First-principles data

* SnSe2-supported ZrSSe layer (S-Zr-Se bottom to top) under the AbC AcB → AbC BaC sliding transition, stacking written from the bottom layer up, anion sites capitalized, lattice mismatch fully accommodated by strain: r²SCAN+rVV10 (remark: not checked against measurements) a 3.773 Å, biaxial strain ε applied to the SnSe2 layer -1.11 %, biaxial strain of the ZrSSe (S-Zr-Se from the bottom) layer 1.07 %, magnitude of ΔV across a lone ZrSSe layer on this lattice 0.092 V, change in the vacuum-to-vacuum electric potential difference, top minus bottom -9.7 mV, 2D ferroelectric polarization (half the magnitude of the out-of-plane dipole change per area on switching) 0.043 pC/m
* added molybdenum atom in densified amorphous SiO2, charge state +3, averaged over the lowest-energy site in each cell: DFT (r2SCAN) (remark: the glass is a bond-switching model) Bader charge of Mo 1.98 e, spin moment of the whole cell (N↑ − N↓) 3 Bohr magnetons
* amorphous phase of In-Ga-Zn-O with 1:2:1 cation stoichiometry, In atom (bonded to 5 O at 2.06 to 2.19 Å), sample 8, generated by quenching, no defect introduced: r²SCAN with semicore states (remark: such values missed their lab check, which had only other elements; a learned potential made the glass) C_Q (e²qQ/h) of ¹¹⁵In 92 MHz
* glassy GeS2, one Ne atom, single-cell bottleneck, center-to-nearest-atom distance 2.69 Å in the pristine glass, closest approach 2.78 Å between Ne and S: r²SCAN on r²SCAN+rVV10 geometries (remark: not checked against measurements; a learned potential made the glass; the top is approximate, as no saddle converged) permeation barrier (highest point on the lowest-barrier path through the glass, relative to the free gas) 0.24 eV, bottleneck energy of the easiest diffusion path through the glass, relative to the most stable site 0.28 eV
* gaseous ZnClI, name: chloroiodozinc: binary-encounter-Bethe (BEB) theory on G0W0 levels//ωB97X-D3(BJ) (remark: not checked against measurements) total electron ionization cross section at 100 eV 10.8 Å², total electron ionization cross section at 200 eV 8.52 Å², total electron ionization cross section at 500 eV 5.16 Å², total electron ionization cross section at 1000 eV 3.22 Å²
* 4H-carborundum in No. 186, P-vacancy pair (P_Si–V_Si), first defect on the hexagonal (h) and second on the cubic (k) Si site, net magnetic moment 2 μB when the charge is -1 and 1 μB when it is -2: DFT (r2SCAN) (remark: this method missed its lab check) E(-2/-1) - E_VBM 1.96 eV, E_CBM - E(-2/-1) 0.64 eV
* amorphous ternary oxide containing indium and zinc in a mole ratio of 1 to 2, In atom (bonded to 5 O; 3.28 Å from the defect) at interstitial H (charge +1; as a hydroxyl; nearest metals Zn at 2.4 Å, Zn at 2.5 Å, Zn at 2.6 Å, In at 2.7 Å and Zn at 3.0 Å): DFT (r2SCAN) (remark: not checked against measurements; a learned potential made the glass; without the cell's charged background, about 0.2 eV higher per unit of positive charge; with the core hole its sign may differ) In 1s XPS binding energy shift (initial-state approximation) referenced to the mean of all In sites in the defect-free film -0.15 eV, initial-state In 1s core-level binding energy shift relative to the same atom in the defect-free structure -0.17 eV
* Zn2SnO4 (P4122) doped with 3.1×10^21 cm^-3 Mo on Zn sites (12.5% substitution), r2SCAN cell dimensions of the dopant-free crystal, periodic neutral dopants on 6-coordinate sites with O ligands, spin-orbit effects excluded: LAK on r²SCAN geometries (remark: not checked against measurements) energy shift of the bottom of the conduction band on doping, with the cores of the host atoms lined up -0.020 eV, unfolded spectral weight of the conduction band minimum 97 %, projection of the CBM state onto Mo 2.2 %, difference in conduction band edge energy between spin channels (minority minus majority) 0.060 eV
* beta-Ga2O3 (010) (clean surface), surface Ga atom (bonded to 5 O; 1.8 Å below the adsorbate-free surface's top heavy atom) beside reacted SiH2Cl2 (split into SiH2 (on O) and 2 × Cl (on Ga)), coverage = 0.73/nm2: PBEsol ΔSCF on r²SCAN+rVV10 geometries (remark: its lab check passed, but had no case like this; the surface is metastable, as it has a lower form; other products may be lower) Ga 2p3/2 core-level shift with respect to the substrate line 0.66 eV
* van der Waals bilayer of WSSe in AbA BcB registry with the S sides of its two S-W-Se layers facing each other, under -2% biaxial strain, stacking listed bottom to top, anions in uppercase: optB86b-vdW (remark: not checked against measurements) valence band edge referenced to the upper vacuum level -4.873 eV, CBM energy referenced to the top-surface vacuum level -3.658 eV
* MoP in P-6m2, V on Mo's site: DFT (r2SCAN) Bader charge on V 1.16 e, magnetic moment on the V atom 0 Bohr magnetons, relaxation volume -2.1 Å^3, d_min(V-P) 2.41 Å
* monoclinic hafnium dioxide, Sc-vacancy pair (Sc_Hf–V_O), charge +2, spin 1/2, on the O site with 3 Hf at a mean 2.08 Å, about C1 symmetry, nucleus: O with 3 Hf at 2.04 to 2.19 Å, 2.56 Å from the atom with the most spin: r²SCAN on HSE06 geometries oxygen-17 quadrupole coupling constant (QCC) -2.15 MHz, spin-up minus spin-down electron count in the atom's Voronoi cell 0.118 electrons
* short-circuited capacitor of tetragonal P4mm PbZr0.5Ti0.5O3(001) with TiN(001) electrodes, 16 cation planes thick, ending in (Zr,Ti)O2 below and PbO above, ordered alloy, rock-salt TiN strained to fit the film, abrupt single-domain model: LDA on r²SCAN+rVV10 geometries (remark: not checked against measurements; the electrode is strained by up to 5.5%; sensitive to spin; a band edge may be pinned at the Fermi level; carriers spilled into the film in r2SCAN+rVV10, so barriers and fields reflect a pinned band edge, not the interface; electrons in the film probably pin an interface's barrier) difference in average electron barrier height of the two interfaces (polarization up minus down) 0.34 eV
* alpha-aluminium oxide, N-Si pair (N_O–Si_Al), charge -1, spin 1/2, about C1 symmetry, nucleus: Al with 5 O at 1.87 to 2.01 Å and 1 N at 1.92 Å, 3.25 Å from the atom with the most spin: r²SCAN on HSE06 geometries (remark: this charge is never the stable one) quadrupole coupling constant CQ(²⁷Al) -7.14 MHz, spin-up minus spin-down electron count in the atom's Voronoi cell 0.005 electrons
* amorphous phase of In-Ga-Zn-O with 1:4:1 cation stoichiometry, Ga atom (bonded to 4 O; to 5 O without the defect; 2.92 Å from the defect) at an O vacancy holding two H (charge +2; as one H on metal and a hydroxyl; the missing O was bonded to 1 In, 1 Ga and 1 Zn; nearest metals Ga at 2.0 Å, In at 2.2 Å, Zn at 2.2 Å, Ga at 3.2 Å and Ga at 3.8 Å): LAK on r²SCAN geometries (remark: such values missed their lab check; a learned potential made the glass) nuclear quadrupole coupling constant C_Q of ⁷¹Ga 33.9 MHz
* reaction Si3H8* → SiH3SiH2* + SiH3* on Ni/Si-terminated NiSi(111) precovered with 1.9 (EtCp) per nm², supercell area of 1.54 nm²: optB88-vdW//rev-vdW-DF2 (remark: the same calculation in rev-vdW-DF2 missed its lab check on clean surfaces' barriers; the barrier may be too high, as the path starts above the reactants' lowest state; the saddle has no imaginary mode on a rigid slab; an earlier saddle may be higher; the clean surface's value is doubtful; the clean surface's cell may differ in width) change in transition-state energy from the clean surface, with both energies relative to the gas -0.08 eV